* the reactant complex of the gas-phase protolysis Ru(OH)2F3 + H2O → Ru(OH)3F2 + HF, doublet: PBE0-D3(BJ)//ωB97X-D3(BJ) (remark: not checked against measurements) enthalpy relative to the separated reactants at 298 K -53.9 kJ/mol
* the reactant complex of the gas-phase protolysis Ru(NH2)2F3 + NH3 → Ru(NH2)3F2 + HF, doublet: PW6B95-D3(BJ)//ωB97X-D3(BJ) (remark: not checked against measurements) enthalpy relative to the separated reactants at 298 K -54.8 kJ/mol
* the product complex of the gas-phase protolysis Ti(N(CH3)2)2Cl2 + HCl → Ti(N(CH3)2)Cl3 + HN(CH3)2, singlet: PW6B95-D3(BJ)//ωB97X-D3(BJ) (remark: not checked against measurements) enthalpy relative to the separated reactants at 298 K -124.3 kJ/mol
* an intermediate of the gas-phase ligand exchange RhHCl2 + BH3 → RhH2Cl + BH2Cl, triplet, with both the old and the new bonds, off the path: PW6B95-D3(BJ)//ωB97X-D3(BJ) (remark: not checked against measurements) enthalpy relative to the separated reactants at 298 K -131.8 kJ/mol
* reactant complex of the gas-phase oxidative addition Rh(acac) + HF → RhH(acac)F, triplet; acac: acetylacetonate: PW6B95-D3(BJ)//ωB97X-D3(BJ) (remark: not checked against measurements; a ground state's spin is unsure) enthalpy relative to the separated reactants at 298 K -45.0 kJ/mol
* intermediate of the gas-phase ligand exchange Ta((CH3)3CN)(N(CH3)2)3 + Al(CH3)2Cl → Ta((CH3)3CN)(N(CH3)2)2Cl + Al(N(CH3)2)(CH3)2, in the singlet state, with the new bonds and those yet to be cleaved: ωB97M-V//ωB97X-D3(BJ) (remark: not checked against measurements) enthalpy relative to the separated reactants at 298 K -146.3 kJ/mol
* intermediate in the gas-phase exchange of ligands between TaI₅ and BCl₃ to give TaClI₄ and BCl₂I, in the singlet state, with the new bonds and those yet to be cleaved: r2SCAN-D4//ωB97X-D3(BJ) (remark: not checked against measurements) enthalpy relative to the separated reactants at 298 K 14.3 kJ/mol
* reactant-side complex (gas-phase protolysis, Hf(CH₃O)(NH₂)₃ + NH₃ → Hf(NH₂)₄ + CH₃OH), 2S+1 = 1: PBE0-D3(BJ)//ωB97X-D3(BJ) (remark: not checked against measurements) enthalpy relative to the separated reactants at 298 K -49.3 kJ/mol